At the r²SCAN level, orthorhombic FeRhPd$_2$Pt$_2$ (Pmc2$_1$, No. 26) shows a net magnetization of 0.8 μ_B/atom. At the r²SCAN level, La2NiPdN (P4/mmm) shows a net magnetization of 0.1 μ_B/atom. At the r²SCAN level, tetragonal Rh$_2$Pt$_3$Cu (P4/mmm, No. 123) shows a net magnetization of 0.0 μ_B/atom. At the r²SCAN level, tetragonal La$_3$LuCu$_2$O$_8$ (P4mm, No. 99) shows a net magnetization of 0.0 μ_B/atom. According to r²SCAN, monoclinic LiIr$_3$O$_8$ (P2$_1$/c, No. 14) has a net magnetization of 0.0 μ_B/atom. According to r2SCAN+U, monoclinic UNb$_2$O$_6$ (C2/m, No. 12) has a net magnetization of 0.0 μ_B/atom. According to r2SCAN+rVV10, tetragonal La$_8$Bi$_5$As (I$\bar{4}$, No. 82) has a net magnetization of 0.3 μ_B/atom. According to r2SCAN+rVV10, triclinic C$_{12}$H$_8$CoN$_8$ (P$\bar{1}$, No. 2) has a net magnetization of 0.0 μ_B/atom. At the r²SCAN level, hexagonal Ti$_6$In$_2$Si (P$\bar{6}$2m, No. 189) shows a net magnetization of 0.0 μ_B/atom. At the r²SCAN level, hexagonal CoRu$_3$ (P$\bar{6}$m2, No. 187) shows a net magnetization of 0.4 μ_B/atom. According to r²SCAN, Mo6Fe6C (Fd-3m) has a net magnetization of 1.1 μ_B/atom. At the r²SCAN level, trigonal ZrCo$_3$Ga$_2$ (P$\bar{3}$m1, No. 164) shows a net magnetization of 0.0 μ_B/atom. According to r²SCAN, Ta2MnAl3 (P63/mmc) has a net magnetization of 0.0 μ_B/atom. According to r²SCAN, monoclinic CoCr$_2$Te$_4$ (C2/m, No. 12) has a net magnetization of 1.1 μ_B/atom. According to r2SCAN+U, monoclinic Li$_2$FeP$_2$O$_7$ (P2$_1$, No. 4) has a net magnetization of 0.0 μ_B/atom. At the r²SCAN level, ScMnPt2 (Pmmm) shows a net magnetization of 0.0 μ_B/atom. According to r2SCAN+U, monoclinic FeMoF$_5$ (C2/c, No. 15) has a net magnetization of 0.1 μ_B/atom. At the r2SCAN+rVV10 level, triclinic CuSe$_6$Cl$_2$ (P$\bar{1}$, No. 2) shows a net magnetization of 0.0 μ_B/atom. At the r²SCAN level, cubic Rb$_2$NpZrO$_6$ (Fm$\bar{3}$m, No. 225) shows a net magnetization of 0.0 μ_B/atom. At the r2SCAN+U level, rhombohedral Bi$_2$NiPtO$_6$ (R3, No. 146) shows a net magnetization of 0.0 μ_B/atom. According to r2SCAN+rVV10, hexagonal Ca$_6$IrSb$_2$ (P$\bar{6}$2m, No. 189) has a net magnetization of 0.0 μ_B/atom. According to r²SCAN, trigonal Ti$_6$Pb$_2$O (P$\bar{3}$m1, No. 164) has a net magnetization of 0.0 μ_B/atom. At the r²SCAN level, rhombohedral Cs$_2$Hg$_3$ZnF$_{12}$ (R$\bar{3}$m, No. 166) shows a net magnetization of 0.0 μ_B/atom. At the r2SCAN+U level, triclinic Sr$_3$CaNi$_2$W$_2$O$_{12}$ (P1, No. 1) shows a net magnetization of 0.0 μ_B/atom.